First-principles data

At the RPBE ΔSCF on r2SCAN+rVV10 geometries level, a Si atom (bonded to 4 Br) of intact adsorbed SiBr4 on RuAl(110) (clean surface) (coverage 1.00 per nm²) (remark: its lab check passed, but had no case like this; at best metastable, as a reacted form is lower) shows a core-level Si 2p3/2 binding energy (from the Fermi level, calibrated to one measured line) of 102.16 eV. At the r2SCAN ΔSCF on r2SCAN+rVV10 geometries level, a Si atom (in C8H11O2Si; bonded to 2 O and C, and to N of the surface) of the adsorbed product of the step N-H* + SiPh(OMe)3 → N-SiPh(OMe)2* + MeOH on NH2- and NH-covered beta-phase Si3N4(0001) (6.0 and 6.0 per nm², respectively) (coverage 0.67 per nm²) (remark: its lab check passed, but had no case like this; the product may have lower forms) shows a core-level Si 2p3/2 binding energy (from the vacuum level of the adsorbate-free surface, calibrated to one measured line) of 105.68 eV, a core-level Si 2p3/2 binding-energy shift (relative to the substrate's own line) of 1.01 eV, an initial-state part of the Si 2p3/2 shift (relative to the substrate's own line) of 0.48 eV and a final-state (screening) part of the Si 2p3/2 shift (relative to the substrate's own line) of 0.53 eV. At the PBEsol ΔSCF on r2SCAN+rVV10 geometries level, a surface Si atom (bonded to O and 2 C, and to O of the adsorbate; 1.2 Å below the adsorbate-free surface's top heavy atom) beside reacted butanal (turned into C5H11O (with CH3 from the slab, on Si)) on α-cristobalite SiO2 (101) with a trimethylsiloxy grafting density of 2.4 nm⁻² and a surface OH density of 2.4 nm⁻² (coverage 0.61 per nm²) (remark: its lab check passed, but had no case like this; one of several forms of this termination; other products may be lower) shows a core-level Si 2p3/2 binding energy (from the vacuum level of the adsorbate-free surface, calibrated to one measured line) of 106.14 eV and a core-level Si 2p3/2 binding-energy shift (relative to the substrate's own line) of -1.45 eV. At the RPBE ΔSCF on r2SCAN+rVV10 geometries level, a Si atom (in H7NSi3; bonded to 2 H and N, and to Si and Ni of the surface) of reacted trisilylamine (split into H7NSi3 (on Ni and Si), H (on Si) and H (on Ni)) on bare NiSi(010), in the setting Pnma, whose b is the shortest axis (coverage 0.89 per nm²) (remark: its lab check passed, but had no case like this; the thin slab distorts; the surface is metastable, as it has a lower form; other products may be lower) shows a core-level Si 2p3/2 binding energy (from the Fermi level, calibrated to one measured line) of 100.64 eV and a core-level Si 2p3/2 binding-energy shift (relative to the substrate's own line) of 0.97 eV. At the r2SCAN ΔSCF on r2SCAN+rVV10 geometries level, a surface Si atom (bonded to 3 Si, and to N of the adsorbate; 0.3 Å below the adsorbate-free surface's top heavy atom) beside intact adsorbed NMe3 on bare Si(100) in the p(2×2) buckled-dimer reconstruction (coverage 0.85 per nm²) shows a core-level Si 2p3/2 binding energy (from the vacuum level of the adsorbate-free surface, calibrated to one measured line) of 105.03 eV, a core-level Si 2p3/2 binding-energy shift (relative to the substrate's own line) of 0.79 eV, an initial-state part of the Si 2p3/2 shift (relative to the substrate's own line) of 0.69 eV and a final-state (screening) part of the Si 2p3/2 shift (relative to the substrate's own line) of 0.10 eV. At the r2SCAN ΔSCF on r2SCAN+rVV10 geometries level, a Si atom (bonded to 2 H and 2 I, and to O of the surface) of intact adsorbed SiH2I2 on clean amorphous InGaZnO4 surface (coverage 0.86 per nm²) (remark: its lab check passed, but had no case like this; one small patch, and a learned potential made the glass; at best metastable, as a reacted form is lower) shows a core-level Si 2p3/2 binding energy (from the vacuum level of the adsorbate-free surface, calibrated to one measured line) of 108.11 eV. According to r2SCAN ΔSCF on r2SCAN+rVV10 geometries, a Si atom (bonded to 3 H and N; Si-N 1.75 Å) of intact adsorbed trisilylamine on Mo(110) with one threefold-site O atom per two top-layer Mo atoms (2×1 periodicity) (coverage 0.89 per nm²) (remark: its lab check passed, but had no case like this; at best metastable, as a reacted form is lower) has a core-level Si 2p3/2 binding energy (from the Fermi level, calibrated to one measured line) of 101.29 eV. According to PBEsol ΔSCF on r2SCAN+rVV10 geometries, a surface Si atom (bonded to 3 C, and to Si of the adsorbate; 0.1 Å above the adsorbate-free surface's top heavy atom) beside the adsorbed product of the step Si-H* + SiMe3(NMe2) → Si-SiMe3* + HNMe2 on (0001)-oriented 4H-SiC with all top-layer Si atoms capped 1:1 by H (coverage 1.02 per nm²) (remark: its lab check passed, but had no case like this; the product may have lower forms) has a core-level Si 2p3/2 binding energy (from the vacuum level of the adsorbate-free surface, calibrated to one measured line) of 105.36 eV and a core-level Si 2p3/2 binding-energy shift (relative to the substrate's own line) of -0.22 eV. According to PBEsol ΔSCF on r2SCAN+rVV10 geometries, a Si atom (bonded to 3 Cl and Si, and to 2 O of the surface) of intact adsorbed Si2Cl6 on monoclinic HfO2(-111) hydroxylated to 2.3 bridged and 2.3 terminal OH groups/nm² (coverage 0.76 per nm²) (remark: its lab check passed, but had no case like this; partly dissociated, with a bond stretched by over 18%; at best metastable, as a reacted form is lower) has a core-level Si 2p3/2 binding energy (from the vacuum level of the adsorbate-free surface, calibrated to one measured line) of 107.08 eV. At the PBEsol ΔSCF on r2SCAN+rVV10 geometries level, a surface Si atom (bonded to 3 Co and 3 Si, and to O of the adsorbate; level with the adsorbate-free surface's top heavy atom) beside intact adsorbed AlMe2(OiPr) on clean Si-Co-Si trilayer-terminated CoSi2(111) (coverage 0.91 per nm²) (remark: its lab check passed, but had no case like this; at best metastable, as a reacted form is lower) shows a core-level Si 2p3/2 binding energy (from the Fermi level, calibrated to one measured line) of 99.82 eV and a core-level Si 2p3/2 binding-energy shift (relative to the substrate's own line) of 0.25 eV. According to r2SCAN ΔSCF on r2SCAN+rVV10 geometries, a Si atom (in C3H9Si; bonded to 3 C, and to O of the surface) of the adsorbed product of the step O-H* + SiMe3(NMe2) → O-SiMe3* + HNMe2 on AlN(10-10) with one OH on each surface Al atom and one H on each surface N atom (coverage 1.08 per nm²) (remark: its lab check passed, but had no case like this; the surface is metastable, as it has a lower form; the product may have lower forms) has a core-level Si 2p3/2 binding energy (from the vacuum level of the adsorbate-free surface, calibrated to one measured line) of 105.47 eV. According to RPBE ΔSCF on r2SCAN+rVV10 geometries, a Si atom (bonded to 2 N and 2 C) of intact adsorbed SiMe2(NMe2)2 on 0.25 ML O(hcp)/Ru(0001)-(2×2) (coverage 0.99 per nm²) (remark: its lab check passed, but had no case like this; the hole is probably overscreened in this small cell) has a core-level Si 2p3/2 binding energy (from the Fermi level, calibrated to one measured line) of 101.08 eV. At the HSE06 ΔSCF on r2SCAN+rVV10 geometries level, a Si atom (in SiH3; bonded to 3 H, and to O of the surface) of reacted SiH3Cl (split into SiH3 (on O) and Cl (on Al)) on bare α-Al2O3(0001) (coverage 0.73 per nm²) (remark: its lab check passed, but had no case like this; other products may be lower) shows a core-level Si 2p3/2 binding energy (from the vacuum level of the adsorbate-free surface, calibrated to one measured line) of 106.46 eV. According to PBEsol ΔSCF on r2SCAN+rVV10 geometries, a Si atom (in C3H9Si; bonded to 3 C, and to S of the surface) of the adsorbed product of the step S-H* + SiMe3(NMe2) → S-SiMe3* + HNMe2 on Ge(100)-2×1 surface saturated with H–Ge–Ge–SH dimers, all oriented the same way within a row (coverage 0.78 per nm²) (remark: its lab check passed, but had no case like this; the product may have lower forms) has a core-level Si 2p3/2 binding energy (from the vacuum level of the adsorbate-free surface, calibrated to one measured line) of 105.38 eV. According to r2SCAN ΔSCF on r2SCAN+rVV10 geometries, a Si atom (in C6H15O3Si; bonded to 3 O, and to O of the surface) of reacted Si(OEt)4 (split into C6H15O3Si (on Ir and O) and C2H5O (on Ir)) on O-covered Ir(111) (0.25 ML, fcc sites, 2×2) (coverage 0.98 per nm²) (remark: its lab check passed, but had no case like this; other products may be lower) has a core-level Si 2p3/2 binding energy (from the Fermi level, calibrated to one measured line) of 101.37 eV. According to PBEsol ΔSCF on r2SCAN+rVV10 geometries, a Si atom (in C3H9Si; bonded to 3 C, and to Si of the surface) of reacted SiMe3Cl (split into C3H9Si (on Si and Ti) and Cl (on Ti)) on pristine (001) facet of C54-type TiSi2 (coverage 0.64 per nm²) (remark: its lab check passed, but had no case like this; the thin slab distorts; the surface is metastable, as it has a lower form; other products may be lower) has a core-level Si 2p3/2 binding energy (from the Fermi level, calibrated to one measured line) of 100.11 eV and a core-level Si 2p3/2 binding-energy shift (relative to the substrate's own line) of 0.95 eV. According to r2SCAN ΔSCF on r2SCAN+rVV10 geometries, a Si atom (in C5H16NSi2; bonded to N and 2 C, and to 2 W of the surface) of reacted SiMe3(NHSiMe3) (split into C5H16NSi2 (on W) and CH3 (on W)) on uncovered (110) face of tungsten (coverage 0.88 per nm²) (remark: its lab check passed, but had no case like this; other products may be lower) has a core-level Si 2p3/2 binding energy (from the Fermi level, calibrated to one measured line) of 100.26 eV. At the r2SCAN ΔSCF on r2SCAN+rVV10 geometries level, a Si atom (in C3H9Si; bonded to 3 C, and to O of the surface) of the adsorbed product of the step O-H* + SiMe3(NMe2) → O-SiMe3* + HNMe2 on hydroxyl-covered monoclinic ZrO2(-111) with a bridging OH density of 4.5 × 10¹⁴ cm⁻² (coverage 0.75 per nm²) (remark: its lab check passed, but had no case like this; the product may have lower forms) shows a core-level Si 2p3/2 binding energy (from the vacuum level of the adsorbate-free surface, calibrated to one measured line) of 105.45 eV.